ordered In1.5Al0.5O3 (space group R3, rhombohedral), -1.6% [0001] uniaxial strain by HSE06@PBE => calculated smallest direct gap 3.249 eV
BeCd4Zn3Te8 (space group Pm), +1% biaxial strain in the (100) plane by PBE+D3(BJ) => calculated smallest direct gap 1.298 eV
NaLaTi2O6 (space group P4/mmm), -1.2% uniaxial strain along [010] by DFT-PBEsol => calculated smallest direct gap 2.121 eV
WSSe, atomically thin sheet, in-plane strain: +0.8%, biaxial by LAK => calculated smallest direct gap 1.683 eV